We ran DFT-PBEsol on AuNiPdIn (space group P3m1, no. 156) and found that its atomic volume is 15.8 Å3/atom.
When GaAlAsP (space group R3m) (4 + 4 superlattice) is calculated with GFN1-xTB (tight binding), the atomic volume is 22.3 Å3/atom.